Simulation summary

Task: estimate the r2SCAN result for Ti4CuGa3 [P4/mmm].
Answer: 4p-projected electron count per Ga site in the occupied bands 2.4 and centroid of the occupied Ga 4p PDOS (E$_{F}$ = 0) -3.29 eV

Q: What does r2SCAN give for delafossite CuTaN2 [R-3m]?
A: The 3d-projected electron count per Cu site in the occupied bands is 9.6, the centroid of the occupied Cu 3d PDOS (E$_{VBM}$ = 0) is -1.89 eV, the 5d-projected electron count per Ta site in the occupied bands is 2.6, the centroid of the occupied Ta 5d PDOS (E$_{VBM}$ = 0) is -4.76 eV, the 2p-projected electron count per N site in the occupied bands is 4.3 and the centroid of the occupied N 2p PDOS (E$_{VBM}$ = 0) is -4.12 eV.

Task: estimate the r2SCAN+rVV10 result for monoclinic AgSeBr$_{4}$ [C2/c, No. 15].
Answer: 4d-projected electron count per Ag site in the occupied bands 9.8, centroid of the occupied Ag 4d PDOS (E$_{F}$ = 0) -2.81 eV, 4p-projected electron count per Se site in the occupied bands 3.5, 4p-projected electron count per Br site in the occupied bands 5.3 and centroid of the occupied Br 4p PDOS (E$_{F}$ = 0) -2.70 eV

Q: What does r2SCAN give for tetragonal Pu$_{2}$Pt$_{4}$GaSi$_{3}$ [P-4m2, No. 115]?
A: The 4s-projected electron count per Ga site in the occupied bands is 1.1, the centroid of the occupied Ga 4s PDOS (E$_{F}$ = 0) is -7.16 eV, the 4p-projected electron count per Ga site in the occupied bands is 2.1, the centroid of the occupied Ga 4p PDOS (E$_{F}$ = 0) is -3.79 eV, the 3p-projected electron count per Si site in the occupied bands is 2.7 and the centroid of the occupied Si 3p PDOS (E$_{F}$ = 0) is -4.09 eV.

Q: What does r2SCAN give for tetragonal BaEu$_{2}$PtO$_{5}$ [P-4b2, No. 117]?
A: The 5p-projected electron count per Ba site in the occupied bands is 5.9, the centroid of the occupied Ba 5p PDOS (E$_{F}$ = 0) is -12.02 eV, the 5d-projected electron count per Eu site in the occupied bands is 1.2, the centroid of the occupied Eu 5d PDOS (E$_{F}$ = 0) is -3.39 eV, the 4f-projected electron count per Eu site in the occupied bands is 6.3 and the centroid of the occupied Eu 4f PDOS (E$_{F}$ = 0) is -1.04 eV.

Task: estimate the r2SCAN result for orthorhombic Ag$_{2}$Ga$_{3}$Sn [Cmcm, No. 63].
Answer: 5s-projected electron count per Sn site in the occupied bands 1.5, centroid of the occupied Sn 5s PDOS (E$_{F}$ = 0) -6.79 eV, 5p-projected electron count per Sn site in the occupied bands 2.4 and centroid of the occupied Sn 5p PDOS (E$_{F}$ = 0) -3.28 eV

Q: What does r2SCAN give for hexagonal MgNi$_{3}$In$_{2}$ [P6/mmm, No. 191]?
A: The 3d-projected electron count per Ni site in the occupied bands is 9.0, the centroid of the occupied Ni 3d PDOS (E$_{F}$ = 0) is -1.63 eV, the 5s-projected electron count per In site in the occupied bands is 1.2, the centroid of the occupied In 5s PDOS (E$_{F}$ = 0) is -5.97 eV, the 5p-projected electron count per In site in the occupied bands is 2.5 and the centroid of the occupied In 5p PDOS (E$_{F}$ = 0) is -3.31 eV.

Q: What does r2SCAN give for cubic YRhPdZn [F-43m, No. 216]?
A: The 4d-projected electron count per Y site in the occupied bands is 2.2, the centroid of the occupied Y 4d PDOS (E$_{F}$ = 0) is -3.10 eV, the 4d-projected electron count per Rh site in the occupied bands is 8.6, the centroid of the occupied Rh 4d PDOS (E$_{F}$ = 0) is -2.40 eV, the 4d-projected electron count per Pd site in the occupied bands is 9.3 and the centroid of the occupied Pd 4d PDOS (E$_{F}$ = 0) is -3.67 eV.

Q: What does r2SCAN+rVV10 give for monoclinic Rb$_{2}$SiOS$_{2}$ [C2/m, No. 12]?
A: The 3p-projected electron count per S site in the occupied bands is 5.0 and the centroid of the occupied S 3p PDOS (E$_{VBM}$ = 0) is -1.07 eV.

Task: estimate the r2SCAN result for hexagonal LaZn$_{2}$Al$_{3}$ [P6/mmm, No. 191].
Answer: 5d-projected electron count per La site in the occupied bands 2.5, centroid of the occupied La 5d PDOS (E$_{F}$ = 0) -2.41 eV, 4f-projected electron count per La site in the occupied bands 0.2, centroid of the occupied La 4f PDOS (E$_{F}$ = 0) -1.27 eV, 3d-projected electron count per Zn site in the occupied bands 9.9 and centroid of the occupied Zn 3d PDOS (E$_{F}$ = 0) -8.02 eV

Q: What does r2SCAN give for hexagonal ScMnGe [P-62m, No. 189]?
A: The 4p-projected electron count per Ge site in the occupied bands is 3.6 and the centroid of the occupied Ge 4p PDOS (E$_{F}$ = 0) is -3.10 eV.

Q: What does r2SCAN give for wurtzite ZnSe [P63mc]?
A: The 3d-projected electron count per Zn site in the occupied bands is 10, the centroid of the occupied Zn 3d PDOS (E$_{VBM}$ = 0) is -6.43 eV, the 4p-projected electron count per Se site in the occupied bands is 5.2 and the centroid of the occupied Se 4p PDOS (E$_{VBM}$ = 0) is -2.50 eV.

Task: estimate the r2SCAN result for BaGaGe [P-6m2].
Answer: 5p-projected electron count per Ba site in the occupied bands 6.0, centroid of the occupied Ba 5p PDOS (E$_{F}$ = 0) -13.86 eV, 4s-projected electron count per Ga site in the occupied bands 1.2, centroid of the occupied Ga 4s PDOS (E$_{F}$ = 0) -7.08 eV, 4p-projected electron count per Ga site in the occupied bands 2.6 and centroid of the occupied Ga 4p PDOS (E$_{F}$ = 0) -3.14 eV

Q: What does r2SCAN+rVV10 give for hexagonal TaV$_{3}$Te$_{8}$ [P-6m2, No. 187]?
A: The 5p-projected electron count per Te site in the occupied bands is 4.3 and the centroid of the occupied Te 5p PDOS (E$_{F}$ = 0) is -2.88 eV.

Task: estimate the r2SCAN+U result for monoclinic Na$_{3}$Yb$_{2}$CrO$_{6}$ [C2/m, No. 12].
Answer: 5d-projected electron count per Yb site in the occupied bands 1.3, centroid of the occupied Yb 5d PDOS (E$_{VBM}$ = 0) -3.19 eV, 4f-projected electron count per Yb site in the occupied bands 13.1, centroid of the occupied Yb 4f PDOS (E$_{VBM}$ = 0) -1.34 eV, 3d-projected electron count per Cr site in the occupied bands 4.1 and centroid of the occupied Cr 3d PDOS (E$_{VBM}$ = 0) -1.88 eV

Q: What does r2SCAN give for Ag5Ga4 [Immm]?
A: The 4d-projected electron count per Ag site in the occupied bands is 9.8, the centroid of the occupied Ag 4d PDOS (E$_{F}$ = 0) is -5.24 eV, the 4s-projected electron count per Ga site in the occupied bands is 1.3, the centroid of the occupied Ga 4s PDOS (E$_{F}$ = 0) is -6.00 eV, the 4p-projected electron count per Ga site in the occupied bands is 2.2 and the centroid of the occupied Ga 4p PDOS (E$_{F}$ = 0) is -4.00 eV.

Q: What does r2SCAN+rVV10 give for monoclinic CaCeI$_{6}$ [C2/c, No. 15]?
A: The 5d-projected electron count per Ce site in the occupied bands is 2.1, the 4f-projected electron count per Ce site in the occupied bands is 1.1, the centroid of the occupied Ce 4f PDOS (E$_{VBM}$ = 0) is -0.63 eV, the 5p-projected electron count per I site in the occupied bands is 5.3 and the centroid of the occupied I 5p PDOS (E$_{VBM}$ = 0) is -1.21 eV.

Q: What does r2SCAN give for monoclinic Y$_{2}$Pt$_{3}$Ga$_{9}$ [C2/c, No. 15]?
A: The 4d-projected electron count per Y site in the occupied bands is 2.3, the centroid of the occupied Y 4d PDOS (E$_{F}$ = 0) is -3.49 eV, the 5d-projected electron count per Pt site in the occupied bands is 8.9, the centroid of the occupied Pt 5d PDOS (E$_{F}$ = 0) is -4.88 eV, the 4s-projected electron count per Ga site in the occupied bands is 1.1 and the centroid of the occupied Ga 4s PDOS (E$_{F}$ = 0) is -7.50 eV.

Q: What does r2SCAN+rVV10 give for Bi(NO3)3 [P21/c]?
A: The 2p-projected electron count per O site in the occupied bands is 4.4 and the centroid of the occupied O 2p PDOS (E$_{VBM}$ = 0) is -3.04 eV.

Q: What does r2SCAN give for rhombohedral Rb$_{2}$Mo(IO$_{3}$)$_{6}$ [R-3, No. 148]?
A: The 4p-projected electron count per Rb site in the occupied bands is 6.0, the centroid of the occupied Rb 4p PDOS (E$_{VBM}$ = 0) is -9.92 eV, the 4d-projected electron count per Mo site in the occupied bands is 3.7, the centroid of the occupied Mo 4d PDOS (E$_{VBM}$ = 0) is -3.74 eV, the 5p-projected electron count per I site in the occupied bands is 2.1 and the centroid of the occupied I 5p PDOS (E$_{VBM}$ = 0) is -6.67 eV.

Q: What does r2SCAN give for orthorhombic TbIrGe$_{2}$ [Immm, No. 71]?
A: The 4p-projected electron count per Ge site in the occupied bands is 2.8 and the centroid of the occupied Ge 4p PDOS (E$_{F}$ = 0) is -3.47 eV.

Q: What does r2SCAN+rVV10 give for tetragonal Ba$_{4}$SbTe$_{2}$ [I4$_{1}$/amd, No. 141]?
A: The 5p-projected electron count per Ba site in the occupied bands is 6.0, the centroid of the occupied Ba 5p PDOS (E$_{F}$ = 0) is -14.79 eV, the 5s-projected electron count per Sb site in the occupied bands is 1.8, the centroid of the occupied Sb 5s PDOS (E$_{F}$ = 0) is -8.99 eV, the 5p-projected electron count per Sb site in the occupied bands is 4.9 and the centroid of the occupied Sb 5p PDOS (E$_{F}$ = 0) is -2.12 eV.

Task: estimate the r2SCAN+rVV10 result for monoclinic Ba$_{4}$SiTeI$_{2}$ [P2/m, No. 10].
Answer: 5p-projected electron count per Ba site in the occupied bands 6.0, centroid of the occupied Ba 5p PDOS (E$_{F}$ = 0) -14.20 eV, 3p-projected electron count per Si site in the occupied bands 4.5, centroid of the occupied Si 3p PDOS (E$_{F}$ = 0) -0.48 eV, 5s-projected electron count per Te site in the occupied bands 1.9 and centroid of the occupied Te 5s PDOS (E$_{F}$ = 0) -11.28 eV

Task: estimate the r2SCAN result for orthorhombic AgBi$_{2}$RuO$_{8}$ [Cmmm, No. 65].
Answer: 4d-projected electron count per Ru site in the occupied bands 5.6, centroid of the occupied Ru 4d PDOS (E$_{F}$ = 0) -4.10 eV, 2p-projected electron count per O site in the occupied bands 4.9 and centroid of the occupied O 2p PDOS (E$_{F}$ = 0) -3.49 eV